[DFT (r2SCAN)] Sc3Mg3Pd2Pt (space group P-62m): Sc 3d orbital occupancy per atom = 1.8, centre of gravity of the occupied Sc 3d states with respect to the Fermi energy = -1.94 eV, Pd 4d orbital occupancy per atom = 9.4, centre of gravity of the occupied Pd 4d states with respect to the Fermi energy = -3.55 eV, Pt 5d orbital occupancy per atom = 9.3, centre of gravity of the occupied Pt 5d states with respect to the Fermi energy = -3.77 eV
[DFT (r2SCAN)] SrIn (space group Cmcm): In 5s orbital occupancy per atom = 1.5, centre of gravity of the occupied In 5s states with respect to the Fermi energy = -5.21 eV, In 5p orbital occupancy per atom = 2.8, centre of gravity of the occupied In 5p states with respect to the Fermi energy = -1.35 eV
[r2SCAN+rVV10] C11H9CeN2O7 (space group P-1): Ce 4f orbital occupancy per atom = 1.2, barycentre of the filled part of the Ce 4f band referenced to the valence band edge Ev = -0.30 eV, C 2p orbital occupancy per atom = 2.3, barycentre of the filled part of the C 2p band referenced to the valence band edge Ev = -7.09 eV, O 2p orbital occupancy per atom = 4.7, barycentre of the filled part of the O 2p band referenced to the valence band edge Ev = -5.81 eV
[DFT (r2SCAN)] SrCa3N2Br2 (space group Pm): N 2p orbital occupancy per atom = 4.9, barycentre of the filled part of the N 2p band referenced to the valence band edge Ev = -0.40 eV, Br 4p orbital occupancy per atom = 5.7, barycentre of the filled part of the Br 4p band referenced to the valence band edge Ev = -3.97 eV
[DFT (r2SCAN)] Ac2CrTeO8 (space group P-1): Te 5s orbital occupancy per atom = 0.7, barycentre of the filled part of the Te 5s band referenced to the valence band edge Ev = -10.11 eV, Te 5p orbital occupancy per atom = 1.2, barycentre of the filled part of the Te 5p band referenced to the valence band edge Ev = -6.30 eV, O 2p orbital occupancy per atom = 4.8, barycentre of the filled part of the O 2p band referenced to the valence band edge Ev = -3.07 eV
[r2SCAN+U+rVV10] CsRb2Mn3Cl9 (space group R-3m): Cl 3p orbital occupancy per atom = 5.7, barycentre of the filled part of the Cl 3p band referenced to the valence band edge Ev = -2.28 eV
[DFT (r2SCAN)] Ta4Ni2C (space group Fd-3m): Ta 5d orbital occupancy per atom = 4.0, centre of gravity of the occupied Ta 5d states with respect to the Fermi energy = -2.62 eV, Ni 3d orbital occupancy per atom = 8.7, centre of gravity of the occupied Ni 3d states with respect to the Fermi energy = -2.34 eV, C 2p orbital occupancy per atom = 3.3, centre of gravity of the occupied C 2p states with respect to the Fermi energy = -4.58 eV
[DFT (r2SCAN)] Ba3(BO3)2 (space group C2/m): Ba 5p orbital occupancy per atom = 5.9, barycentre of the filled part of the Ba 5p band referenced to the valence band edge Ev = -10.91 eV, B 2p orbital occupancy per atom = 1.1, barycentre of the filled part of the B 2p band referenced to the valence band edge Ev = -3.82 eV, O 2p orbital occupancy per atom = 5.2, barycentre of the filled part of the O 2p band referenced to the valence band edge Ev = -2.23 eV
[r2SCAN+U] Li2VO2F2 (space group Cm): V 3d orbital occupancy per atom = 3.0, barycentre of the filled part of the V 3d band referenced to the valence band edge Ev = -3.77 eV, O 2p orbital occupancy per atom = 4.9, barycentre of the filled part of the O 2p band referenced to the valence band edge Ev = -3.94 eV, F 2p orbital occupancy per atom = 5.8, barycentre of the filled part of the F 2p band referenced to the valence band edge Ev = -4.86 eV
[DFT (r2SCAN)] Ca4AgIn3 (space group P4/mmm): Ag 4d orbital occupancy per atom = 9.9, centre of gravity of the occupied Ag 4d states with respect to the Fermi energy = -4.77 eV, In 5s orbital occupancy per atom = 1.6, centre of gravity of the occupied In 5s states with respect to the Fermi energy = -5.26 eV, In 5p orbital occupancy per atom = 2.8, centre of gravity of the occupied In 5p states with respect to the Fermi energy = -1.55 eV
[DFT (r2SCAN)] Ag7Zn2Ga3 (space group P2/m): Ga 4p orbital occupancy per atom = 2.6, centre of gravity of the occupied Ga 4p states with respect to the Fermi energy = -3.65 eV
[DFT (r2SCAN)] GdNi3 (space group R-3m): Gd 5d orbital occupancy per atom = 2.4, centre of gravity of the occupied Gd 5d states with respect to the Fermi energy = -2.77 eV, Gd 4f orbital occupancy per atom = 7.1, centre of gravity of the occupied Gd 4f states with respect to the Fermi energy = -4.91 eV, Ni 3d orbital occupancy per atom = 8.8, centre of gravity of the occupied Ni 3d states with respect to the Fermi energy = -2.01 eV